Calculated properties

| Compound | Space group | System | Functional | Remark | Result |
|---|---|---|---|---|---|
| Nb$_{2}$N (diniobium nitride) | P$\bar{3}$1m, no. 162 | $\mathrm{Ge_{i}}$ diffusion | r2SCAN | - | Bader charge of Ge in the lowest-energy configuration -1.21 e; magnetic moment of the germanium atom in the minimum-energy configuration 0 μB; defect-induced volume change upon relaxation, lowest-energy state 19.1 Å³; shortest Ge-Nb distance in the lowest-energy state 2.38 Å; shortest Ge-N distance in the lowest-energy state 2.76 Å |
| amorphous InGaZnO_x (In/Ga/Zn molar ratio 4/1/1) | - | In atom (bonded to 6 O at 2.06 to 2.44 Å), no defects, quench #7 | r2SCAN | such values missed their lab check, which had only other elements; a learned potential made the glass; the sign means little, as η is near 1 | QCC C_Q for In-115 170 MHz; η$_{Q}$ 0.98 |
| MoP | P-6m2 | Mn migration by the vacancy mechanism, on P's site, paired with a vacancy of P, rich limits set by the pure elements or spontaneous vacancies, ignoring other compounds | r2SCAN | this method missed its lab check; an upper bound; diffusion in real samples may be far faster | activation energy for diffusion including vacancy formation in the molybdenum-rich limit 3.62 eV; activation energy for diffusion including vacancy formation in the phosphorus-rich limit 5.04 eV |
| a-InGaZnO$_{4}$ at a low density of 5.24 g/cm³ | - | In atom (bonded to 6 O; to 5 O without the defect; 3.41 Å from the defect) at an O vacancy with one H 2.6 Å away (charge -1; as H on metal; the missing O was bonded to 2 In and 2 Zn; the metals nearest to the vacant site are In at 1.6 Å, In at 2.0 Å, Zn at 2.2 Å, Zn at 2.3 Å and Ga at 3.4 Å) | r2SCAN | not checked against measurements; a learned potential made the glass; metals trap two of the electrons, and in HSE06 such forms are almost never as stable as charge +1; without the cell's charged background, about 0.2 eV higher per unit of positive charge; with the core hole its sign may differ | initial-state In 1s core-level binding energy shift relative to the In average in the defect-free film -0.12 eV; initial-state In 1s core-level binding energy shift relative to the same atom in the defect-free structure -0.01 eV |
| SiC | P63mc | Ta on Si's site at the C core of the basal 90° Shockley partial, 4H polytype, Burgers vector 1/3⟨1-100⟩, line along ⟨11-20⟩, glide plane (0001), core structure: glide set, with the double-period reconstruction, one defect per 12.3 Å of line | HSE06 on r2SCAN geometries | the same calculation in r2SCAN missed its lab check in Si | defect–dislocation binding energy at midgap E$_{F}$, q = -1 at the core and q = +1 in the bulk, positive for attraction 0.91 eV; defect–dislocation binding energy for q = +1, positive for attraction 0.89 eV |
| dissociative attachment of a free electron to WHCl$_{5}$ (gas phase, products WHCl$_{4}$⁻ and Cl) | - | - | CCSD(T)//ωB97X-D3(BJ) | not checked against measurements; a large triples correction | thermodynamic threshold (T = 0 K) -0.98 eV |
| aqueous-phase silicon–nitrogen bond hydrolysis assisted by HF in silicon nitride modeled as the Si(NH$_{2}$)$_{2}$(OH)-NHSiH$_{3}$ cluster | - | 3 added explicit waters, c(etchant) = 1 mol/L, along the associative path | PBE0-D3(BJ)/SMD//B3LYP-D4 | this method missed its lab check; probably overstates the barrier, as another protonated group would leave first; ωB97M-V's Si-N barriers are far below those from measured etch rates | activation free energy at 25 °C (largest rise from the reactants or any earlier minimum, on or off the pathway) 61.8 kJ mol⁻¹; log10(k$_{Eyring}$/s⁻¹) per bond at 25 °C with 1 mol/L etchant 2.0 |
| amorphous InGaZnO_x (In/Ga/Zn molar ratio 1/3/6) | - | O atom (bonded to 1 Ga and 3 Zn; 2.58 Å from the defect) at interstitial H (charge -1; as H on metal; nearest metals Zn at 1.7 Å, Zn at 1.9 Å, Zn at 2.0 Å, Zn at 3.1 Å and Zn at 3.4 Å) | r2SCAN | such values missed their lab check; a learned potential made the glass; usually not the lowest form at this charge; includes a lasting rearrangement of the glass | ¹⁷O quadrupolar coupling constant C_Q 3.12 MHz; η$_{Q}$ 0.75 |
| AlN(0001), with three F for every four top Al atoms | - | surface N atom (bonded to Al, and to C of the adsorbate; 0.2 Å below the adsorbate-free surface's top heavy atom) beside reacted CF2 (split into C (on Al and N) and 2 × F (on Al)), coverage 1.00 per nm² | PBEsol ΔSCF on r2SCAN+rVV10 geometries | its lab check passed, but had no case like this; the slab has an unscreened polarization field; the slab's own field lowers the top's lines by roughly 0.55 eV against the substrate's; other products may be lower | N 1s core ionization energy (relative to the vacuum level of the surface with no adsorbate, calibrated using one experimental peak) 406.12 eV; N 1s chemical shift referenced to the substrate's own N 1s line 2.65 eV |
| cleavage of Al(C$_{2}$H$_{5}$)Cl$_{2}$* into Al(C$_{2}$H$_{5}$)Cl* and Cl* on Al/Cu-terminated η2-CuAl(001) (setting with b shortest and a longest) | - | - | RPBE//rev-vdW-DF2 | - | activation barrier relative to the adsorbed reactant 0.51 eV; TS energy vs. gas-phase reactant -0.72 eV |
| amorphous indium-gallium oxide (1:5 In:Ga) | - | In atom (bonded to 6 O at 2.04 to 2.46 Å), no defects, quench #4 | r2SCAN | such values missed their lab check, which had only other elements; a learned potential made the glass | QCC C_Q for In-115 -277 MHz; η$_{Q}$ 0.37 |
| reaction Al(N(CH$_{3}$)$_{2}$)(CH$_{3}$)$_{2}$* → Al(CH$_{3}$)$_{2}$* + N(CH$_{3}$)$_{2}$* on Al-terminated D023-ZrAl$_{3}$(110) | - | - | harmonic transition-state theory on optB88-vdW//rev-vdW-DF2 | the same calculation in rev-vdW-DF2 missed its lab check on barriers | base-10 logarithm of the forward reaction rate constant in s⁻¹ at 200 °C 3.3; base-10 logarithm of the forward reaction rate constant in s⁻¹ at 300 °C 5.1; base-10 logarithm of the forward reaction rate constant in s⁻¹ at 400 °C 6.4; log10 of the reverse rate constant in s⁻¹ at 300 °C, per site at unit coverages 3.8; log10 of the fraction of gas-phase collisions with the surface that lead to reaction at 300 °C 0.0 |
| Ir(MeCp)(chd) adsorbed on Ir(100) | - | chd: 1,3-cyclohexadiene | detailed balance with unit sticking on rev-vdW-DF2 | this method missed its lab check on binding energies; an adsorbate's ring lies on the surface, and has nearly left its metal | desorption rate constant at 200 °C, log10(k/s⁻¹) -29.2; desorption rate constant at 300 °C, log10(k/s⁻¹) -20.7; desorption rate constant at 400 °C, log10(k/s⁻¹) -14.7 |
| Nb$_{3}$Al (triniobium aluminide) | Pm$\bar{3}$n, no. 223 | freestanding 0.72-nm-thick (100)-oriented thin film, 5-atomic-layer film at 300 K, mixed Al–Nb termination at each surface, current flow along the less conducting <100> direction in the film plane | PBEsol + non-self-consistent spin-orbit coupling on rescaled r2SCAN geometries | not checked against measurements; functionals differ widely on its moments | Sharvin conductance per width G$_{Sh}$/W at a Fermi-level offset of -0.2 eV 5.91 G₀/nm; Sharvin conductance per width G$_{Sh}$/W at a Fermi-level offset of -0.1 eV 6.16 G₀/nm; Sharvin conductance per width G$_{Sh}$/W at a Fermi-level offset of +0.1 eV 3.42 G₀/nm; Sharvin conductance per width G$_{Sh}$/W at a Fermi-level offset of +0.2 eV 3.99 G₀/nm |
| CoCp(CO)2 adsorbed on bare monoclinic HfO2(001) | - | molecularly adsorbed at 0.95 per nm² | r2SCAN+rVV10 | the surface is metastable, as it has a lower form; a bond of the surface opens | slab deformation energy 4.41 eV; adsorbate contribution to the deformation energy 4.04 eV; interaction term of the adsorption energy, with adsorbate and surface in their deformed geometries -11.02 eV; nonlocal vdW term of the adsorption energy -0.82 eV |
| monoclinic ZrO2 | P21/c | Y on Zr's site next to a vacancy of O, charge -1, on the O site with 3 Zr at 2.05 to 2.16 Å, atom: Y with 6 O at 2.16 to 2.38 Å, part of the defect | r2SCAN | the vacancy's electrons may be shared out unevenly | ground-state q$_{Bader}$(Y) 2.10 e |
| excess Pd atom in non-crystalline HfO$_{2}$ | - | q = 0, cell-to-cell mean | PBEsol on r2SCAN geometries | not checked against measurements; a learned potential made the glass; may be too low, as a lower state was found | E$_{m}$ (10 Å, from lowest-energy site) 2.09 eV |
| rock salt-type AlN:B,Gd (8.33% B, 8.33% Gd, relative to all cations) | - | 0 GPa, Al$_{40}$B$_{4}$Gd$_{4}$N$_{48}$ quasirandom supercell, single configuration | r2SCAN+rVV10 | - | average Bader charge of Al 2.52 e; average Bader charge of Gd 1.90 e; average Bader charge of B 2.25 e; average Bader charge of N -2.45 e |
| Si$_{3}$H$_{8}$ adsorbed on Si-terminated CoSi$_{2}$(111) precovered with 4.0 cyclopentadienyl (Cp) per nm² | - | cell cross-section 1.49 nm^2 | rev-vdW-DF2 | the layer has a lower arrangement that the search missed | q$_{ads}$ (Bader) 0.01 e; work-function difference between the surface with and without the adsorbate -0.01 eV; largest harmonic frequency of the adsorbed species 2161 cm-1 |
| YSi | Cmcm | interstitial C next to a vacancy of Y, in a hole beside the vacant site | LAK + defect scattering theory | not checked against measurements; probably only metastable against splitting into two defects | direction-averaged residual resistivity per atomic percent in the dilute limit 96.3 μΩ cm per at.% |
| Co(0001) (clean surface) | - | Mo atom (bonded to 8 C, and to 4 Co of the surface) of intact adsorbed Mo(C6H6)2, θ = 1.19 nm⁻² | r2SCAN+rVV10 | partly dissociated, with a bond stretched by over 18% | distance from Mo to its nearest bonded C neighbour 2.23 Å; maximum Mo–C bond length 2.37 Å; shortest adsorbate–surface Mo–Co distance 2.39 Å; largest Mo(adsorbate)–Co(surface) bond distance 3.03 Å; z coordinate relative to the highest non-hydrogen atom of the slab without adsorbate 2.1 Å |
| Ni$_{3}$Si (trinickel silicide) | Pm$\bar{3}$m, no. 221 | $\mathrm{Cl_{i}}$ diffusion | r2SCAN | not checked against measurements; the small cell strains the interstitial, raising its energy; the small cell strains the saddle, raising its energy; reaching this path from the most stable site may cost more | migration barrier for 3D diffusion without ZPE correction 0.15 eV; zero-point-corrected energy barrier to three-dimensional migration 0.12 eV |
| (101) face of alpha-cristobalite SiO$_{2}$ carrying 4.9 hydroxyls per square nanometre as single silanols | - | C atom (in C2H6AlO; bonded to 3 H and O) of the adsorbed product of the step O-AlMe2* + N2O → O-AlMe(OMe)* + N2 (earlier: AlMe3 monomer binds at O-H and loses Me as CH4), θ = 0.61 nm⁻² | HSE06 ΔSCF on r2SCAN+rVV10 geometries | its lab check passed, but had no case like this; the product may have lower forms | C 1s core ionization energy (relative to the vacuum level of the surface with no adsorbate, calibrated using one experimental peak) 291.88 eV |
| thermal ALD of Ru on Ru(10-15) from Ru(Me-amd)2(CO)2, then NH3 | - | doses: 10 Pa for 2 s then 100 Pa for 10 s, with 5 s purges, Me-amd: N,N'-dimethylacetamidinate | a mean-field microkinetic model on rev-vdW-DF2 (worse than guessing on published processes) | this model missed its lab check; every site acts as a step edge in the model; the precursor already loosens a ligand as it lands; the model has no sink for the precursor's carbon, so any that stays limits growth; no growth of Ru, with solid C favoured; that may be false, as this functional puts deposition too far uphill; a gap in growth may be false, as a full layer can jam in the model | net Ru atom uptake per ALD cycle at 200 °C 0.00 atoms/nm²; net Ru atom uptake per ALD cycle at 300 °C 0.029 atoms/nm² |
| amorphous indium-gallium oxide (3:1 In:Ga) | - | In atom (neighbours O at 2.17, 2.24, 2.24, 2.24 and 2.31 Å; nearest metal Ga at 2.96 Å; 1.95 Å from the defect) with the most spin in its sphere at an O vacancy with one H 3.2 Å away (charge 0; as H on metal; the missing O was bonded to 4 In; the metals nearest to the vacant site are In at 1.9 Å, In at 2.0 Å, In at 2.4 Å, In at 3.8 Å and In at 3.8 Å) | HSE06 on r2SCAN geometries | not checked against measurements; a learned potential made the glass; it may ionize in a larger cell; this method's Ga and In couplings were 30 to 70% too small in two measured radicals; the isotropic part lacks core polarization; this form is never the stable one in HSE06 | Fermi contact term for ¹¹⁵In 4467 MHz; weakest principal hyperfine coupling to the indium-115 nucleus 4397 MHz; ¹¹⁵In HFCC (intermediate-magnitude principal component) 4399 MHz; largest-magnitude eigenvalue of the In-115 hyperfine matrix 4604 MHz |
| Si–O bond cleavage in SiF$_{3}$-OAl(OH)$_{2}$(H$_{2}$O) (aluminum silicate cluster model) by HF$_{2}$⁻ in aqueous solution | - | 3 added explicit waters, c(etchant) = 1 mol/L, along the associative path | ωB97M-V/SMD//B3LYP-D4 | this method missed its lab check; includes the metal's uptake of water; the metal may hold too few waters; forms with a further bridge, which can be much lower, were left out | ΔE$_{elec}$ of the reactant complex vs. separated reactants -77.7 kJ mol⁻¹; E$_{el}$(TS1, Si-F formation) − E$_{el}$(separated reactants) -72.7 kJ mol⁻¹; electronic energy of INT1 (adduct) relative to the isolated reactants -101.6 kJ mol⁻¹; electronic energy of the second transition state (2 hydrogen transfers) with respect to the isolated reactants -89.2 kJ mol⁻¹; relative electronic energy of the second intermediate (adduct, separated reactants set to zero) -94.2 kJ mol⁻¹; electronic energy of the third transition state relative to the separated reactants (Si-F forms and 2 H transfers) -83.5 kJ/mol |
| reaction Cu(hfac)(vtms)* → Cu(hfac)* + vtms* on Al-terminated θ-CuAl2(001) precovered with 5.5 C2H5 per nm² | - | 1.83 nm² cell, hfac: hexafluoroacetylacetonate, vtms: vinyltrimethylsilane, SiC5H12 | harmonic transition-state theory on rev-vdW-DF2 | this method missed its lab check on clean surfaces' barriers; the surface itself rearranges; it may split as it lands; no saddle was found on the path; may be too fast, as any rise to the separated fragments isn't counted | base-10 logarithm of the forward reaction rate constant in s⁻¹ at 200 °C 1.6; base-10 logarithm of the forward reaction rate constant in s⁻¹ at 300 °C 3.9; base-10 logarithm of the forward reaction rate constant in s⁻¹ at 400 °C 5.6 |
| Cu | Fm-3m | randomly placed Zr atoms on Cu sites, 5.8 per 100 lattice sites | PBEsol | - | typical nearest-neighbor distance d(Zr–Zr) 3.34 Å; typical nearest-neighbor distance from Zr to Cu 2.59 Å; typical nearest-neighbor distance d(Cu–Cu) 2.47 Å |
| Cu_Ru at the Σ7 (321)[$\bar{1}$11] STGB in CsCl-type RuAl | - | GB solute coverage = 1.0 atoms nm⁻² | LAK + Landauer transport | the same calculation in r2SCAN missed its lab check on pure metals' clean boundaries; may not be converged | solute-induced increase in specific grain boundary resistance -0.18 fΩ m²; AR 1.00 fΩ m²; 1 − T̄ (T̄ = mean electron transmission probability) 57.8 %; ballistic Landauer conductance per unit area 0.5760 ×10¹⁵ S/m² |
| surface reaction CH$_{3}$C(CH$_{3}$)NCH_ads → CH$_{3}$C(CH$_{2}$)NCH_ads + H_ads on NiSi(010) terminated by both Ni and Si atoms (axis convention b < a < c) | - | - | optB88-vdW//rev-vdW-DF2 | the same calculation in rev-vdW-DF2 missed its lab check | activation barrier relative to the adsorbed reactant 0.86 eV |
| β-gallium oxide | C2/m, no. 12 | Mg–Ga defect pair ($\mathrm{Mg_{Ga}}$–$\mathrm{Ga_{i}}$), charge 0, on the Ga site with 6 O at 1.94 to 2.08 Å, atom: Ga with 3 O at 1.79 to 1.94 Å, 1 Ga at 2.22 Å and 1 Mg at 2.56 Å, part of the defect | r2SCAN | - | ground-state q$_{Bader}$(Ga) 1.21 e |
| gas-phase reaction Cu(OH) → Cu + OH | - | - | CCSD(T)//PBE0-D3(BJ) | not checked against measurements; a large T1 diagnostic; the program warned about an electronic state | bond dissociation enthalpy at 298 K 316.8 kJ mol⁻¹ |